{"compound": "gas-phase ligand exchange between TaH₂Cl₃ and SiH₄ to form TaH₃Cl₂ and SiH₃Cl", "method": "ωB97M-V//ωB97X-D3(BJ)", "κ_Eckart (highest TS, 100 °C)": 1, "κ_Eckart (highest TS, 200 °C)": 1, "κ_Eckart (highest TS, 300 °C)": 1, "κ_Eckart (highest TS, 400 °C)": 1}
{"compound": "lanthanum- and yttrium-doped Pca2_1 HfO₂ with the two dopants on 3.12% and 3.12% of the cation sites respectively and 1.56% of the O sites vacant for charge compensation", "system": "stress-free, Hf₃₀LaYO₆₃ SQS supercell, one configuration", "method": "r2SCAN+rVV10", "mean Bader charge on La atoms [e]": 2.12, "mean Bader charge on Hf atoms [e]": 2.73, "mean Bader charge on Y atoms [e]": 2.25, "mean Bader charge on O atoms [e]": -1.37}
{"compound": "gas-phase ion-pair formation e⁻ + YCl2(NMe2) → YCl2⁻ + NMe2⁺ (rearranged) + e⁻", "method": "ωB97M-V//ωB97X-D3(BJ)", "remark": "not checked against measurements", "minimum energy thermochemically required for the reaction at 0 K [eV]": 7.97}
{"compound": "gaseous HfCp2Br", "system": "name: bromobis(cyclopentadienyl)hafnium", "method": "binary-encounter-Bethe (BEB) theory on G0W0 levels//ωB97X-D3(BJ)", "remark": "not checked against measurements", "electron-impact total ionization cross section (TICS) at 8 eV [Å²]": 0.549, "electron-impact total ionization cross section (TICS) at 10 eV [Å²]": 1.58, "electron-impact total ionization cross section (TICS) at 12 eV [Å²]": 4.14, "electron-impact total ionization cross section (TICS) at 15 eV [Å²]": 8.49, "electron-impact total ionization cross section (TICS) at 20 eV [Å²]": 15.8, "electron-impact total ionization cross section (TICS) at 30 eV [Å²]": 25.8}
{"compound": "the reaction Rh(EtCp)* → Rh(cyclo[C(CHCH3)CHCHCHCH])* + H* on Rh(100)", "method": "rev-vdW-DF2", "r(C···H) of the scissile bond in the transition structure [angstrom]": 1.84, "imaginary frequency of the transition state (magnitude, rigid slab) [cm-1]": 358, "transition-state net Bader charge of the adsorbate [e]": 0.15, "change in forward activation energy on including zero-point energy [eV]": -0.21}
{"compound": "a-In-Ga-O (cation ratio In:Ga = 1:5)", "system": "O atom (bonded to 1 In and 2 Ga; 2.80 Å from the defect) at an O vacancy holding one H (charge -1; as H on metal; the missing O was bonded to 1 In and 2 Ga; nearest metals Ga at 1.7 Å, In at 1.8 Å, Ga at 2.2 Å, Ga at 3.2 Å and Ga at 3.3 Å)", "method": "LAK on r2SCAN geometries", "remark": "such values missed their lab check; a learned potential made the glass; metals trap two of the electrons, and in HSE06 such forms are almost never as stable as charge +1", "C_Q(¹⁷O) [MHz]": 4.77}
{"compound": "wurtzite AlN", "space_group": "P6₃mc", "system": "vacancy-Si pair (V(N)–Si(Al)), defect charge -1, Cs point symmetry", "method": "RPBE at r2SCAN's lattice", "⟨d(Si–N)⟩ over 3 N neighbors of the defect Si [angstrom]": 1.854}
{"compound": "hydroxylated α-cristobalite SiO₂(101) (single silanols, 4.9 OH/nm²)", "system": "band of the O-H stretch of weakly hydrogen-bonded OH bonded to Si (2 modes per cell) at the reacting site after the step O-HfCl3* + O → O-HfOCl2* + Cl (earlier: HfCl4 binds at O-H and loses Cl as HCl), in-plane cell area of 1.6 nm²", "method": "PBEsol", "remark": "the product may have lower forms", "average interatomic distance in the bonds that stretch [angstrom]": 0.977}
{"compound": "a 5-layer stack of InSe in AbbA BccB AbbA BccB CaaC stacking", "system": "sites lettered from the bottom, anions in capitals", "method": "rev-vdW-DF2 with spin-orbit coupling", "remark": "not checked against measurements", "E_VBM relative to the top-surface vacuum level, at k = Γ + 0.12(K − Γ) [eV]": -5.564, "fraction of the VBM state localized on layer 1 from the bottom [%]": 11, "fraction of the VBM state localized on layer 2 from the bottom [%]": 22, "fraction of the VBM state localized on layer 3 from the bottom [%]": 30, "fraction of the VBM state localized on layer 4 from the bottom [%]": 25, "fraction of the VBM state localized on layer 5 from the bottom [%]": 12}
{"compound": "gaseous SnCl2(NH2)2", "system": "name: diamidodichlorotin", "method": "G0W0@ωB97X-D3(BJ)//ωB97X-D3(BJ)", "EB of occupied level 1 (numbered from the HOMO, degenerate levels grouped) [eV]": 10.6}
{"compound": "Al(CH₃)₂ on Al/Rh-terminated RhAl(110) with 3.0 preadsorbed CH₂CHCH₂ per nm²", "system": "in-plane cell area 1.01 nm²", "method": "r2SCAN+rVV10//rev-vdW-DF2", "remark": "the same calculation in rev-vdW-DF2 missed its lab check on clean surfaces", "ΔEf (vs. Al(s), CH₄(g), H₂(g)) [eV]": -0.31, "ΔE_ads relative to the clean surface (positive = weaker adsorption) [eV]": -0.09}
{"compound": "diamond cubic Si", "space_group": "Fd3̄m", "system": "Mn-Au pair (Mnᵢ–Au(Si)), charge -1, spin 5/2, about C3v symmetry, nucleus: Si with 4 Si at 2.32 to 2.36 Å, 4.82 Å from the atom with the most spin, mean of 3 alike", "method": "PBEsol on HSE06 geometries", "remark": "not a gapped ground state in this method; sensitive to the k-mesh", "N↑ − N↓ in the atom's Voronoi cell [electrons]": 0.050}
{"compound": "a-In-Zn-O (cation ratio In:Zn = 1:1)", "system": "O atom (neighbours Zn at 1.98 Å (which has 4 O), Zn at 1.98 Å (3 O), Zn at 2.08 Å (6 O), In at 2.23 Å (6 O); 2.5 Å from the defect) at an O vacancy holding one H (charge -1; as H on metal; the missing O was bonded to 1 In and 3 Zn; nearest metals Zn at 2.2 Å, Zn at 2.2 Å, Zn at 2.2 Å, In at 2.3 Å and Zn at 2.7 Å)", "method": "LAK ΔSCF on r2SCAN geometries", "remark": "not checked against measurements; a learned potential made the glass; it may ionize in a larger cell; metals trap two of the electrons, and in HSE06 such forms are almost never as stable as charge +1; without the cell's charged background, about 0.2 eV higher per unit of positive charge", "EB(O 1s) − ⟨EB(O 1s, defect-free film)⟩ [eV]": -0.03}
{"compound": "Ru₂Al₃", "space_group": "I4/mmm", "system": "Au diffusion by exchange with a vacancy, Au_Al + V_Al start, lowest-energy pair with Au on the Ru site, rich limits from the elemental phases or spontaneous vacancy formation, competing phases ignored", "method": "optB86b-vdW on r2SCAN geometries", "remark": "the same calculation in r2SCAN missed its lab check; an upper bound; diffusion in real samples may be far faster", "Ru-rich activation energy for diffusion via equilibrium vacancies [eV]": 2.60, "Al-rich activation energy for diffusion via equilibrium vacancies [eV]": 3.72}
{"compound": "H-terminated Si(001)-(2×1) under −1.5% in-plane strain", "system": "neutral N atom on Si's site, A = 2.29 nm² per surface cell", "method": "HSE06-D3(BJ)//r2SCAN+rVV10", "remark": "r2SCAN+rVV10 missed its lab check", "ΔE_seg (ninth layer to top layer, H of that site removed as ½ H₂), negative if favourable [eV]": -1.43}
{"compound": "β-Ga₂O₃", "system": "vacancy-Ca pair (V(O)–Ca(Ga)), charge +3, spin 1, on the Ga site with 4 O at a mean 1.84 Å and the O site with 3 Ga at a mean 1.91 Å, about C1 symmetry, nucleus: Ga with 6 O at 1.92 to 2.07 Å, 2.07 Å from the atom with the most spin, mean of 2 alike", "method": "HSE06", "remark": "the isotropic part lacks core polarization", "⁶⁹Ga isotropic hyperfine coupling [MHz]": -23.3, "dipolar hyperfine coupling T(⁶⁹Ga) (A∥ = A_iso + 2T) [MHz]": -0.22}
{"compound": "Hf at a Σ = 13 (431)[1̄11] symmetric tilt GB in body-centred cubic Mo", "system": "A = 1.01 nm² per solute", "method": "PBEsol", "remark": "the same calculation in r2SCAN missed its lab check", "solute segregation energy to the lowest-energy site from a substitutional site in bulk Mo (negative if bound) [eV]": -0.70}
{"compound": "interstitially incorporated O close to where an amorphous HfO₂ film meets a single layer of WS₂", "system": "0.1 Å into the monolayer WS2 from interface 1, bonded to 1 S at charge 0, bonded to 1 H + 1 Hf at charge -2", "method": "HISS", "remark": "one site in one model; a metastable level in HSE06; the defect moves or rebonds away from this site; the same calculation in HSE06 missed its lab check", "Et − EV (-1/-2, ML WS₂) [eV]": 0.25}
{"compound": "amorphous Ga-Zn oxide (Ga:Zn = 1:1)", "system": "Zn atom (bonded to 4 O; 3.20 Å from the defect) at interstitial H (charge +1; as a hydroxyl; nearest metals Ga at 2.4 Å, Zn at 2.6 Å, Zn at 2.6 Å, Ga at 2.6 Å and Zn at 2.7 Å)", "method": "HSE06 on r2SCAN geometries", "remark": "such values missed their lab check; a learned potential made the glass", "⁶⁷Zn quadrupolar coupling constant C_Q [MHz]": 22.3}
{"compound": "GaN (P63mc) with In on 2.78% of the Ga sites (1.2×10²¹ cm⁻³)", "system": "periodic array of neutral dopants, at the undoped r2SCAN lattice, no spin-orbit coupling", "method": "HSE06 on r2SCAN geometries", "remark": "not checked against measurements", "VBM shift upon doping, with host-core alignment [eV]": 0.017, "spectral weight PKm(k) of the valence band edge state [%]": 97, "proportion of the VBM wavefunction residing on In [%]": 1.4, "energy shift of the bottom of the conduction band on doping, with the cores of the host atoms lined up [eV]": -0.037, "spectral weight PKm(k) of the conduction band edge state [%]": 100, "In share of the CB edge [%]": 2.4}
{"compound": "surface step Al(CH₃)₂* → Al(CH₃)* + CH₃* on aluminum/copper-terminated η2-CuAl(001), cell axes b < c < a", "method": "RPBE//rev-vdW-DF2", "remark": "this method puts whole depositions too far uphill", "reaction energy E_rxn, non-interacting separate adsorbates [eV]": -0.40}
{"compound": "IrSi", "space_group": "Pnma", "system": "Y diffusion by exchange with a vacancy, substitutional on the Ir site, paired with an Ir vacancy, b < a < c setting", "method": "RPBE on r2SCAN geometries", "remark": "not checked against measurements; the host rearranges differently round the pair and the lone vacancy; in the lowest pair an atom of Si has filled the Ir vacancy and left its own site empty", "vacancy–solute binding energy, positive for attraction [eV]": 0.66}
{"compound": "a-In-Zn-O (cation ratio In:Zn = 5:1)", "system": "O atom (bonded to 4 In; 3.06 Å from the defect) at an O vacancy (charge 0; the missing O was bonded to 4 In; nearest metals In at 1.9 Å, In at 2.3 Å, In at 2.5 Å, In at 2.7 Å and Zn at 3.1 Å)", "method": "r2SCAN", "remark": "not checked against measurements; a learned potential made the glass; it may ionize in a larger cell; with the core hole its sign may differ", "initial-state ΔBE(O 1s) vs. the O mean in the defect-free film [eV]": 0.17, "O 1s binding energy shift in the initial-state approximation, relative to the same atom without the defect [eV]": -0.12}
{"compound": "otherwise hydrogen-terminated Ge(110) surface", "system": "reaction GeH3SiH3(g) → GeH2SiH3* + H* (dissociative adsorption) at two bonded surface atoms (bare Ge and bare Ge), A = 1.36 nm² per surface cell", "method": "HSE06-D3(BJ)//r2SCAN+rVV10 with a ωB97M-V cluster correction", "remark": "r2SCAN+rVV10 missed its lab check on barriers", "forward reaction barrier from the adsorbed state [eV]": 0.84, "saddle-point energy relative to the separated reactants [eV]": 0.30, "reverse barrier height Eb,rev [eV]": 2.27, "overall energy barrier (largest rise from any state to a later one) [eV]": 0.84}
{"compound": "a-In–Ga–Zn–O with cation ratio In:Ga:Zn = 5:1:6", "system": "Zn atom (bonded to 5 O; 3.57 Å from the defect) at an O vacancy holding two H (charge 0; as two H on metals; the missing O was bonded to 4 Zn; nearest metals Zn at 1.9 Å, Zn at 1.9 Å, Zn at 1.9 Å, Zn at 2.2 Å and Ga at 3.5 Å)", "method": "r2SCAN", "remark": "such values missed their lab check; a learned potential made the glass", "⁶⁷Zn quadrupolar coupling constant C_Q [MHz]": -24.5, "electric-field-gradient (EFG) asymmetry η": 0.89}
{"compound": "a-In–Ga–Zn–O with cation ratio In:Ga:Zn = 1:1:2", "system": "Zn atom (bonded to 4 O; 2.78 Å from the defect) at interstitial H (charge -1; as H on metal; nearest metals Zn at 1.7 Å, Zn at 1.8 Å, Zn at 2.8 Å, Zn at 3.0 Å and In at 3.0 Å)", "method": "LAK on r2SCAN geometries", "remark": "such values missed their lab check; a learned potential made the glass; usually not the lowest form at this charge; the sign means little, as η is near 1", "⁶⁷Zn quadrupolar coupling constant C_Q [MHz]": -17.1}
{"compound": "oxygen vacancy near the interface between Al₂O₃ and As-terminated GaAs(001)", "system": "a-Al₂O₃, 4.7 Å from interface 1 = upper As-terminated GaAs(001) surface in contact with Al₂O₃, 2×Al coordination", "method": "HSE06", "remark": "one site in one model; shallow levels aren't counted", "stable charge state across the GaAs band gap [e]": 0.00}
{"compound": "4H-SiC", "space_group": "P63mc", "system": "Cl on C's site next to vanadium (V, which isn't a vacancy) on Si's site, 4H polytype, charge -1, spin 3/2, on the hexagonal site of C and the hexagonal site of Si, about Cs symmetry, nucleus: C with 4 Si at 1.87 to 1.90 Å, 3.3 Å from the atom with the most spin, mean of 2 alike", "method": "DD-PBE0 on HSE06 geometries", "isotropic ¹³C hyperfine coupling constant [MHz]": 5.58, "¹³C anisotropic hyperfine parameter b (A∥ = a + 2b) [MHz]": 1.07, "N↑ − N↓ in the atom's Voronoi cell [electrons]": 0.028}
{"compound": "gaseous IrCp(CO)", "system": "name: carbonyl(cyclopentadienyl)iridium", "method": "CCSD(T)//ωB97X-D3(BJ)", "remark": "not checked against measurements; a ground state's spin is unsure", "vertical ionisation energy (VIE) [eV]": 7.17, "adiabatic ionization energy [eV]": 6.94, "vertical electron affinity [eV]": 1.43, "EA_ad [eV]": 1.72}
{"compound": "a-In–Ga–Zn–O with cation ratio In:Ga:Zn = 1:3:2", "system": "Ga atom (bonded to 5 O; 2.51 Å from the defect) at interstitial H (charge +1; as a hydroxyl; nearest metals Ga at 2.5 Å, Ga at 2.5 Å, Ga at 3.3 Å, Zn at 3.4 Å and Ga at 3.5 Å)", "method": "r2SCAN", "remark": "not checked against measurements; a learned potential made the glass; without the cell's charged background, about 0.2 eV higher per unit of positive charge; with the core hole its sign may differ", "initial-state ΔBE(Ga 1s) vs. the Ga mean in the defect-free film [eV]": 0.66, "Ga 1s binding energy shift in the initial-state approximation, relative to the same atom without the defect [eV]": 0.49}
{"compound": "aminated monoclinic HfO₂(001) with 3.8 bridging NH₂ and 3.8 bridging OH per nm²", "system": "band of the antisymmetric Hf-O stretch of OH bonded to two Hf (4 modes per cell), in-plane cell area of 1.1 nm²", "method": "r2SCAN+rVV10", "remark": "not checked against measurements; less sure, as it couples to atoms that were held", "per-cell infrared absorption intensity for light polarized normal to the surface [km/mol]": 4.2}
{"compound": "a-In–Ga–Zn–O with cation ratio In:Ga:Zn = 2:3:1", "system": "Ga atom (bonded to 6 O; to 5 O without the defect; 3.89 Å from the defect) at an O vacancy holding one H (charge -1; as H on metal; the missing O was bonded to 2 In and 2 Ga; nearest metals Ga at 1.8 Å, In at 2.4 Å, Ga at 2.5 Å, In at 3.1 Å and In at 3.3 Å)", "method": "r2SCAN", "remark": "such values missed their lab check; a learned potential made the glass; it may ionize in a larger cell; metals trap two of the electrons, and in HSE06 such forms are almost never as stable as charge +1", "⁷¹Ga NMR quadrupolar coupling parameter C_Q [MHz]": 10.7, "electric-field-gradient (EFG) asymmetry η": 0.27}